Calculated properties

Calculations on the (20-25) surface of NF3 (space group R3m) with r2SCAN+rVV10 yield a surface energy of 0.07 J/m2.
Calculations on the La₃Cu₃Bi₄ (211) surface (space group No. 220) with r2SCAN meta-GGA (remark: may be polar) yield a surface energy of 0.93 J/m2.
With r2SCAN+rVV10, we obtain for the cubic inverse perovskite Sr₃SiO (110) surface a surface energy of 0.75 J/m2.
With r2SCAN meta-GGA, we obtain for the (211) surface of AuAlS2 (space group I-42d) (remark: perhaps lowered by a distortion) a surface energy of 0.26 J/m2.
Calculations on the Sn₂TeS (001) surface (space group No. 31) with r2SCAN meta-GGA yield a surface energy of 0.17 J/m2.
With r2SCAN+rVV10, we obtain for the NbRhGe (111) surface (space group No. 216) (remark: may be polar) a surface energy of 2.43 J/m2.
With r2SCAN meta-GGA, we obtain for the (20-21) surface of Nb4As3Se (space group P-6m2) a surface energy of 1.73 J/m2.
Calculations on the Na₂MgMnF₆ (112̄0) surface (space group No. 146) with r2SCAN+U yield a surface energy of 0.68 J/m2.
Calculations on the InAl₂BiSb₂ (001) surface (space group No. 115) with r2SCAN+rVV10 yield a surface energy of 0.73 J/m2.
With r2SCAN meta-GGA, we obtain for the BaLaAlGeO₆ (210) surface (space group No. 216) a surface energy of 1.39 J/m2.
With r2SCAN+rVV10, we obtain for the (103) surface of NbNOF6 (space group P42cm) a surface energy of 0.18 J/m2.
With r2SCAN meta-GGA, we obtain for the BaSrF (102) surface (space group No. 129) a surface energy of 0.35 J/m2.
Calculations on the SeO₂ (210) surface (space group No. 33) with r2SCAN+rVV10 yield a surface energy of 0.36 J/m2.
With r2SCAN+rVV10, we obtain for the MgBe₄Se₅ (201̄) surface (space group No. 4) a surface energy of 0.60 J/m2.
With r2SCAN+rVV10, we obtain for the Cs₂TlP₇ (021) surface (space group No. 9) a surface energy of 0.25 J/m2.
With r2SCAN meta-GGA, we obtain for the Li₆LaAs₃ (0001) surface (space group No. 166) (remark: may be polar) a surface energy of 0.70 J/m2.
Calculations on the BaLaNb₂O₃N₃ (0001) surface (space group No. 146) with r2SCAN meta-GGA yield a surface energy of 1.31 J/m2.
With r2SCAN+rVV10, we obtain for the (131) surface of NdBi2 (space group Cmcm) a surface energy of 0.64 J/m2.
With r2SCAN meta-GGA, we obtain for the MgTiNi₂Bi₂ (102) surface (space group No. 122) (no spin) a surface energy of 1.19 J/m2.
Calculations on the (20-21) surface of KF (space group P63/mmc) with r2SCAN meta-GGA yield a surface energy of 0.37 J/m2.
With r2SCAN meta-GGA, we obtain for the MnFeAs₂ (111̄) surface (space group No. 12) a surface energy of 0.69 J/m2.
With r2SCAN+rVV10, we obtain for the (010) surface of Tl2Sn2TeS4 (space group C2/c) a surface energy of 0.35 J/m2.
With r2SCAN meta-GGA, we obtain for the TiSi₃C₄ (011̄2) surface (space group No. 156) (remark: may be polar) a surface energy of 2.57 J/m2.
With r2SCAN meta-GGA, we obtain for the TiNb₃O₆ (0001) surface (space group No. 182) a surface energy of 1.31 J/m2.
Calculations on the Sn₄SiTe₅ (101̄7) surface (space group No. 160) with r2SCAN+rVV10 yield a surface energy of 0.36 J/m2.
With r2SCAN meta-GGA, we obtain for the CaLu₂O₄ (201) surface (space group No. 62) (remark: may be polar) a surface energy of 1.38 J/m2.
With r2SCAN meta-GGA, we obtain for the PbTiO₃ (111) surface (space group No. 63) a surface energy of 0.79 J/m2.
With r2SCAN+rVV10, we obtain for the K₂Na₂Sn₂Sb₂IBr (112̄0) surface (space group No. 160) a surface energy of 0.47 J/m2.
With r2SCAN meta-GGA, we obtain for the (110) surface of CrB4 (space group Immm) (no spin) a surface energy of 2.44 J/m2.
With r2SCAN meta-GGA, we obtain for the Cs₄MgBi₂ (211) surface (space group No. 140) a surface energy of 0.06 J/m2.
With r2SCAN+rVV10, we obtain for the BeCd₂ZnAs₈ (001) surface (space group No. 21) a surface energy of 0.54 J/m2.
Calculations on the ReRuB₂ (112̄4) surface (space group No. 187) with r2SCAN meta-GGA yield a surface energy of 3.16 J/m2.